## low-density a-InGaZnO4 (ρ = 4.75 g/cm³), O atom (of a hydroxyl; neighbours Ga at 1.82 Å (which has 4 O), In at 2.24 Å (6 O); H at 1.006 Å; 1.01 Å from the defect) at interstitial H (charge -1; as a hydroxyl; nearest metals Ga at 2.4 Å, In at 2.5 Å, In at 2.6 Å, In at 2.8 Å and Ga at 3.0 Å)
r²SCAN results
remark: not checked against measurements; a learned potential made the glass; it may ionize in a larger cell; metals trap two of the electrons, and in HSE06 such forms are almost never as stable as charge +1; without the cell's charged background, about 0.2 eV higher per unit of positive charge; with the core hole its sign may differ
O 1s binding energy shift without final-state effects, relative to the O average in the defect-free film: 0.27 eV
defect-induced initial-state shift in the O 1s binding energy of the same atom: 0.39 eV

## wurtzite Al0.75Sc0.25N with Zn on 4.17% of the cation sites and Si on 4.17% of the cation sites, stress-free, one quasi-random Al32Sc12Si2Zn2N48 cell
HSE results
remark: this method missed its lab check
theoretical bandgap energy (counting any defect levels): 4.27 eV

## gas-phase dissociative ionization e⁻ + SnH(OMe) → Sn(OMe) + H⁺ + 2 e⁻
CCSD(T)//ωB97X-D3(BJ) results
remark: not checked against measurements
reaction threshold energy from thermochemistry at 0 K: 16.28 eV

## gaseous SiF4(PMe3), name: tetrafluoro(trimethylphosphine)silicon
binary-encounter-Bethe (BEB) theory on Hartree-Fock orbitals with an ωB97M-V threshold results
remark: not checked against measurements
electron-impact total ionization cross section (TICS) at 70 eV: 16.0 Å²
electron-impact total ionization cross section (TICS) at 100 eV: 16.4 Å²
electron-impact total ionization cross section (TICS) at 200 eV: 14.0 Å²
electron-impact total ionization cross section (TICS) at 500 eV: 8.73 Å²
electron-impact total ionization cross section (TICS) at 1000 eV: 5.42 Å²

## aqueous reaction GeH3-OH + HCl (Ge-O bond cleavage), 3 extra explicit H2O, [preassociated etchant] = 1 M, associative mechanism
ωB97M-V/SMD//B3LYP-D4 results
remark: this method missed its lab check; no saddle was found, so a constrained structure stands in for it
electronic energy change from the isolated reactants to transition state 2 (Ge-O bond dissociation): -36.8 kJ mol⁻¹

## an isolated pair of neutral Al and K atoms, lowest electronic state found, head-on collision, by centre-of-mass energy
scalar-relativistic r2SCAN results
remark: not checked against measurements
distance of closest approach r0 at E = 1 eV: 2.216 Å
distance of closest approach r0 at E = 3 eV: 1.926 Å
distance of closest approach r0 at E = 10 eV: 1.555 Å
distance of closest approach r0 at E = 30 eV: 1.252 Å
distance of closest approach r0 at E = 100 eV: 0.936 Å
distance of closest approach r0 at E = 300 eV: 0.642 Å

## elementary step CHNH* + * → CNH* + H* on Mo(110)
harmonic transition-state theory on rev-vdW-DF2 results
remark: this method missed its lab check on barriers
lg(k_fwd/s⁻¹) at 200 °C: 2.6
lg(k_fwd/s⁻¹) at 300 °C: 4.5
lg(k_fwd/s⁻¹) at 400 °C: 5.9
common logarithm of the rate constant of the back reaction in s⁻¹ per site, at 300 °C and unit coverages: 3.1

## H/Si(111) at a coverage of one H on every top-layer Si atom, etch step (*Si)GeHF2 + HCl(g) → *SiH + GeHClF2(g) (HCl breaking the last Ge-Si back bond), 1.15 nm² surface cell
HSE06-D3(BJ)//r2SCAN+rVV10 with a ωB97M-V cluster correction results
remark: not checked against measurements
energy change on adsorption of the intact reactant (negative if bound): -0.26 eV
reaction energy from separated reactants to separated products: -0.11 eV
reaction energy before product desorption (relative to isolated reactants): -0.35 eV
desorption energy E_des of the volatile product: 0.24 eV

## zinc selenide (ZnSe) (F-43m), intrinsic SF on (111), ε⊥ = +3% (tension positive), energies as enthalpies at the resulting constant normal stress, period 47 Å
r²SCAN results
remark: not checked against measurements; a shift away from the gap comes only from the repetition
theoretical band-gap shrinkage: -0.003 eV
ΔE_VBM (E_VBM minus that of the perfect crystal): 0.004 eV
conduction band offset relative to the perfect crystal (positive upward): 0.007 eV

## clean RuO2(110) surface with an adsorbed Ir_5 cluster, lowest-energy isomer identified, without surface reaction
GGA-PBEsol results
remark: the same calculation in r2SCAN+rVV10 missed its lab check; the slab's magnetism may be an artefact
energy per metal atom referenced to the bulk phase of the metal: 1.82 eV
average binding energy per atom of the supported cluster, free-atom reference (positive = bound): 6.55 eV

## N2O/CoSi2(111), clean surface, Si-Co-Si trilayer termination, adsorbed without dissociation, 0.91/nm²
rev-vdW-DF2 results
remark: not checked against measurements; at best metastable, as a reacted form is lower in r2SCAN+rVV10
E_ads (negative for stable adsorption): -1.34 eV

## Al0.75Sc0.25N (wurtzite), Y content 4.17% of cation sites, fully relaxed, single Al34Sc12Y2N48 SQS
r2SCAN+rVV10 results
c-axis longitudinal speed of sound under open-circuit conditions: 9.07 km s⁻¹

## In–As bond cleavage in In(OH)2(H2O)-AsH2 (a cluster model of InAs) by OH⁻ in aqueous solution, 3 further explicit waters, etchant at 1 mol/L, an alternative to the lowest path found, hydrolysis
r2SCAN-D4/SMD//B3LYP-D4 results
remark: this method missed its lab check; the metal has fewer neighbors than in many solids, so may react far more easily than its film; the metal may hold too few waters; ωB97M-V's barriers on metals are below measured ones
effective activation Gibbs energy at 25 °C (maximum rise above the lowest preceding minimum, reactants included): 103.2 kJ mol⁻¹

## iridium oxide (IrO2) (P4_2/mnm), vacancy-mediated migration of W, occupying the Ir lattice site, associated with a missing Ir atom
PBEsol on r2SCAN geometries results
remark: not checked against measurements; a lower path may be missing; activation energies built on it missed their lab check
diffusion barrier along [001]: 5.55 eV
maximum saddle-point energy of the dopant-moving jumps, with the lowest dopant–vacancy pair as zero: 4.18 eV

## Ta6Ga5 (P6_3/mmc), cell and coordinates from the r²SCAN meta-GGA
r2SCAN with spin–orbit coupling results
ρλ along the a axis at constant λ: 25.3 ×10⁻¹⁶ Ω m²
(ρ₀λ)_c, constant mean free path: 19.1 ×10⁻¹⁶ Ω m²
ρλ product (constant mean free path, from the direction-averaged conductivity): 22.8 ×10⁻¹⁶ Ω m²

## gas-phase bond cleavage in MnF2⁻ yielding MnF + F⁻
ωB97M-V//ωB97X-D3(BJ) results
remark: not checked against measurements
energy of dissociation at 0 K: 3.49 eV

## gaseous MoCl2(OEt)⁻, quintet, anion of: dichloro(ethoxo)molybdenum
ωB97M-V//ωB97X-D3(BJ) results
spin-state splitting E_triplet − E_quintet (no ZPE): 0.48 eV

## wurtzite GaN co-doped with Ca (16.7% of cation sites) and Ti (16.7% of cation sites), (0001) thin film under +2% biaxial strain, one quasirandom Ga32Ca8Ti8N48 supercell, monodomain state
r2SCAN+rVV10 results
remark: not checked against measurements
elastic stiffness C11: 242 GPa
elastic stiffness C12: 112 GPa
elastic stiffness C13: 101 GPa
elastic stiffness C33: 213 GPa
elastic stiffness C44: 75 GPa

## titanium trialuminide (TiAl3) (I4/mmm), O_i migration, fastest diffusion direction, nearly isotropic, p(H2O) = p(H2) = 1 bar, assuming a dilute solution and no compound formation
r2SCAN+rVV10 + harmonic transition-state theory on rescaled r2SCAN geometries and vibrations results
remark: not checked against measurements; beyond the dilute limit, so only a formal value
base-10 logarithm of the permeability in atoms per meter per second at 100 °C: 16.7
base-10 logarithm of the permeability in atoms per meter per second at 400 °C: 18.3
base-10 logarithm of the permeability in atoms per meter per second at 800 °C: 19.4

## gold (Au) (Fm-3m)
PBEsol + non-self-consistent spin-orbit coupling on rescaled r2SCAN geometries results
remark: not checked against measurements
bulk ballistic conductance per unit area along [100] at 300 K: 0.883 ×10¹⁵ S/m²

## Sn on Ga's site near the interface of amorphous HfO2 on amorphous InGa3Zn2O8, 2.6 Å into the amorphous InGa3Zn2O8 from interface 1
HISS results
remark: one site in one model; shallow levels aren't counted
most stable charge state over the full EF range of the a-InGa3Zn2O8 bandgap: 1 e

## amorphous ternary oxide containing indium and gallium in a mole ratio of 3 to 1, O atom (of a hydroxyl; neighbours In at 2.23 Å (which has 6 O), In at 2.25 Å (6 O), In at 2.36 Å (6 O); H at 0.989 Å; 0.99 Å from the defect) at interstitial H (charge +1; as a hydroxyl; nearest metals In at 2.6 Å, In at 2.7 Å, In at 2.8 Å, In at 2.9 Å and In at 3.0 Å), convolved with a 1 eV broadening function, energies calibrated on the observed peak of ZnO
LAK with a full core hole on r2SCAN geometries results
remark: not checked against measurements; a learned potential made the glass; includes a lasting rearrangement of the glass
cross-section at the top of the only O K-edge NEXAFS peak: 1.24 Mb

## ditungsten carbide (W2C) (P-31m), Ag_W defect, rich limits from the elemental reference phases or the onset of spontaneous vacancy formation, neglecting secondary compound phases
RPBE on r2SCAN geometries results
remark: not checked against measurements
defect formation energy of dissolved Ag, W-rich chemical potentials, bulk Ag reference: 2.44 eV
defect formation energy of dissolved Ag, C-rich chemical potentials, bulk Ag reference: 2.39 eV

## HfOsSi (P-62m), cell and coordinates from the r²SCAN meta-GGA
r2SCAN with spin–orbit coupling results
ρλ along the a axis at constant λ: 37.4 ×10⁻¹⁶ Ω m²
(ρ₀λ)_c, constant mean free path: 6.76 ×10⁻¹⁶ Ω m²
ρλ product (constant mean free path, from the direction-averaged conductivity): 14.9 ×10⁻¹⁶ Ω m²